| formula | symmetry | case | functional | remark | axial hyperfine parameter b of ⁹¹Zr (defined by A∥ = a + 2b) [MHz] |
|---|---|---|---|---|---|
| monoclinic zirconium oxide | P21/c | pair made of interstitial H and interstitial F, charge +1, spin 1/2, about C1 symmetry, nucleus: Zr with 7 O at 2.06 to 2.33 Å and 1 F at 2.25 Å, 2.23 Å from the atom with the most spin | PBEsol on HSE06 geometries | the isotropic part lacks core polarization | -1.26 |